Computed values

Formula  Space group  Functional  Enthalpy of formation [eV/atom]
nickel metaborate  C2/c, no. 15  r2SCAN+U  -2.26